Calculated properties

Q: What does PBEsol give for high-temperature La2WO6 ((001) in-plane biaxial strain of -0.75%)?
A: The hole eff. mass (directional harmonic avg.) is 2.337 m0, the strain energy per atom is 1.095 meV atom⁻¹ and the mean in-plane stress (negative in compression) is -1.589 GPa.

Q: What does r2SCAN give for Zr2Ag2In3Sn (Fmmm)?
A: The V/N is 21 Å³ per atom.

Task: estimate the r2SCAN+D3(BJ) result for GaAl2B2As5 (R3m).
Answer: heat of formation -0.2 eV atom⁻¹

Q: What does r2SCAN+SOC give for CuInSb (I4mm) (using the AgInSb cell parameters)?
A: The N(E) within ~0.2 eV of EF is 0.446 states/eV per atom.

Task: estimate the HSE06+D3 result for ordered In0.5Al0.5Cl3 (C2) (+1.5% strain applied along the [100] axis).
Answer: lattice parameter along the a axis 6.319 angstrom, lattice parameter b 10.71 angstrom, cell length c 6.400 angstrom, mass per unit volume 2.878 g/cm3, ⟨dNN⟩ 2.354 angstrom and minimum first-shell distance around Al 2.327 angstrom

Task: estimate the PBEsol result for Co2PtPd (P4/mmm) (+1% strain applied along the [001] axis).
Answer: magnetic moment 1.1 μB/atom

Q: What does HSE06 give for zircon-type GdVO4 ((100) in-plane biaxial strain of +1.5%)?
A: The calculated band gap Eg is 4.4 eV.

Task: estimate the rSCAN result for MgBe3Se4 (P-43m) (+3% biaxial strain in the (001) plane).
Answer: V/N 20 Å³ per atom

Q: What does r2SCAN+rVV10 give for MgPb5O6 (P4mm) (at 3 GPa)?
A: The lattice parameter along the a axis is 3.965 angstrom, the cell length c is 13.15 angstrom, the mass per unit volume is 9.285 g/cm3, the ⟨dNN⟩ is 2.231 angstrom and the mean Pb-site bond distance (CN = 4) is 2.310 angstrom.

Task: estimate the PBEsol result for HgSnN2 (I-42d).
Answer: heat of formation 0.4 eV atom⁻¹

Task: estimate the r2SCAN result for ZnSiO3 (Pnma).
Answer: calculated direct gap Eg,dir 4.596 eV

Task: estimate the PET-OMAD-S (machine-learned potential) result for Na2LiWO3H3 (R3).
Answer: wavenumber of the lowest-lying optical phonon at the Brillouin zone centre (negative if imaginary) 121.2 cm^-1